First-principles data

Formula; System; Theory; Remark; Result
amorphous As2Se3 network; one triplet O2 molecule, at rest in the lowest-energy site of one cell, centered 2.8 Å from the nearest atom of the pristine glass, shortest contact O–As 3.00 Å; r2SCAN+rVV10; "a learned potential made the glass; the search can miss sites where the gas takes an electron or reacts"; "molecular Bader charge -0.11 e; fraction of the free-molecule spin retained on the molecule 0.95; molecular bond distance d_mol 1.230 Å; max. atomic displ. (host atoms) 0.65 Å; glass strain energy 0.06 eV"
amorphous GeS2; one HF molecule, at one cell's lowest site, centred 3.19 Å from the nearest atom of the undisturbed glass, closest contact H to S 2.21 Å, at rest; r2SCAN+rVV10; a learned potential made the glass; "molecular Bader charge -0.07 e; molecular bond distance d_mol 0.952 Å; max. atomic displ. (host atoms) 0.09 Å; glass strain energy 0.02 eV"